[PBEsol + dilute-defect thermodynamics] LaSi2 (space group I4_1/amd), La excess of 0.2 at.% (remark: the same calculation in r2SCAN missed its lab check on diffusion in compounds; a lower path may exist): apparent activation energy for diffusion parallel to c by the La vacancy mechanism at 300 °C, formation and migration energies combined = 6.39 eV, effective diffusion activation energy parallel to c at 300 °C, divacancy mechanism, including formation and migration terms = 4.90 eV, Q_eff (La interstitial, ∥ c, 300 °C), formation plus migration = 6.03 eV, Q_eff (Si interstitial, ∥ c, 300 °C), formation plus migration = 4.43 eV